DFT results

## MnTl3 (space group P42/mnm)
r²SCAN results
K_0: 36 GPa

## hcp Ru (space group P63/mmc)
r²SCAN results
K_0: 340 GPa
experiment: bulk modulus = 320.8 GPa (298 K, isothermal)

## Gd3CuO6 (space group P-1)
r2SCAN+U results
K_0: 138 GPa

## TlTh3C2 (space group P63/mmc, #194)
r²SCAN results
K_0: 89 GPa

## BiNaO2 (space group C2/c, #15)
r²SCAN results
K_0: 48 GPa

## Ac2Ge2Te (space group Cmmm)
r2SCAN+rVV10 results
K_0: 58 GPa

## Tl2CuAsO4 (space group P21)
r2SCAN+U results
K_0: 25 GPa

## OsCa3LiO6 (space group R-3c, #167)
r²SCAN results
K_0: 112 GPa